Within UppASD on a fit to orders in HSE06, LaMoO3 (space group Pnma) (couplings: orders-hse06, transition: Néel, kelvin: 300) is found to have a frequency of the highest magnons at 300 K of 20.4 THz, a width of the highest magnons' line at 300 K of 1.7 THz and a Néel temperature that the spin dynamics takes of 660 K.